Simulation summary

1. Mg2Ga (space group R32), neutral boron interstitial, 24-site supercell, μ_Ga at the Ga-rich limit: PBEsol (remark: doubtful) formation energy 1.32 eV
2. RhPt2Zn4 (space group I4/mmm), neutral nitrogen interstitial, 28-site supercell, all Δμ = 0 relative to the elemental phases: r2SCAN+D3(BJ) formation energy 2.38 eV
3. ErNi3Si2 (space group P6/mmm): PBEsol net spin moment 0.45 μB per atom
4. BaSr3Cu4O8 (space group Cm): PBEsol volumetric mass density 5.551 g cm⁻³, average nearest-neighbour interatomic distance 2.034 angstrom, lattice parameter a 7.356 angstrom, cell parameter along the b axis 7.881 angstrom, lattice constant c 8.281 angstrom, conventional-cell β 102.9 degrees
5. sulphotsumoite (Bi3Te2S), tungsten atom occupying a bismuth lattice site (next to 3 S), 16.7% W substitution: LDA (VWN) calculated electronic gap between occupied and empty levels 0.000 eV
6. In2CoNiSb2 (space group R3m): vdW-DF-C09 (remark: doubtful: it includes the strain energy of another functional's geometry) ΔH_f -0.03 eV per atom
7. Ga3AlP2As2 (space group P-4m2), beryllium atom occupying an aluminum lattice site, 1 out of 4: r2SCAN+D3(BJ)-ATM substitution energy E_sub 1.38 eV
8. La2CoAg(0 1 0) (space group P21/m), 4.5 Å thick layer: r2SCAN average nearest-neighbour interatomic distance 2.504 angstrom, film thickness (nucleus to nucleus) 2.615 angstrom, shortest interatomic distance 2.251 angstrom